Calculated properties

Calculations on Bi₂Nb₂TeSe₇ in #6 with SCAN (remark: doubtful: it includes the strain energy of another functional's geometry) yield an energy of mixing from BiNbTe4 and BiNbSe4 in the Pmn21 structure of 3.140 meV/atom.
With SCAN, we obtain for Bi₂Nb₂Te₃Se₅ in #6 (remark: doubtful: it includes the strain energy of another functional's geometry) an energy of mixing from BiNbTe4 and BiNbSe4 in the Pmn21 structure of 0.819 meV/atom.